First-principles data

rev-vdW-DF2 predicts that the reaction Al(CH3O)Cl* → AlCl* + CH3O* on Al-terminated D023-ZrAl3(110) has an Al-O bond length in the transition state (breaking bond) of 2.05 Å, a magnitude of the imaginary vibrational wavenumber at the saddle point, slab kept rigid of 58 cm⁻¹, a transition-state net Bader charge of the adsorbate of -0.93 e and a ZPE(TS) − ZPE(reactant state) of -0.02 eV.